DFT results

Q: What does PBE0-D3(BJ)//ωB97X-D3(BJ) give for the gas-phase ion-pair formation e⁻ + LaCl2(NMe2) → LaCl(NMe2)⁺ + Cl⁻ + e⁻ (remark: not checked against measurements)?
A: The 0 K thermochemical limit for the reaction is 6.93 eV.

Q: What does r²SCAN-D4//ωB97X-D3(BJ) give for the reaction Sn(NH2)(g) + e⁻ → Sn⁺(g) + NH2⁻(g) + e⁻ (remark: not checked against measurements)?
A: The 0 K thermochemical limit for the reaction is 9.69 eV.